Computed values

According to r²SCAN+rVV10, one Au atom on a free-standing 1H-MoSe2 sheet with a MoSe3 vacancy complex cut from the top side, three Se neighbours of the missing Mo being absent (adsorbed from above) has a Bader effective charge of Au, positive for electron loss of -0.24 e, a Hirshfeld spin population of Au, N↑ − N↓ of 0.01 μB, a total spin moment M_tot of 1 μB, a nearest-neighbor Au–Se distance of 2.61 Å and a nearest-neighbor Au–Mo distance of 2.67 Å.